Computed values

Zr3PTe3 (space group P21/m) by r2SCAN+rVV10 => elastic modulus c44 35.9 GPa, elastic modulus c55 31.5 GPa, elastic modulus c66 53.3 GPa, elastic modulus c15 -0.5 GPa, elastic modulus c25 -3.1 GPa, elastic modulus c35 -2.2 GPa
triclinic rubidium niobate by DFT (r2SCAN) => elastic modulus c24 11.1 GPa, elastic modulus c25 -5.4 GPa, elastic modulus c26 -12.7 GPa, elastic modulus c34 10.1 GPa, elastic modulus c35 4.4 GPa, elastic modulus c36 -0.7 GPa